Formula; Case; Functional; Remark; Energy of the transition state relative to the neutral passivated site alone and an electron at the conduction edge of Si [eV]
silicon dangling bond with two O back-bonds and one Si back-bond near the SiO2/Si(001) interface (model no. 2); 0.9 Å into the amorphous SiO2 from interface 1, total charge -1, reaction: Si-H → H in one of that atom's back bonds; HSE06; "one path at one site in one model; the bonds that change differ from those named; this method missed its lab check"; 2.62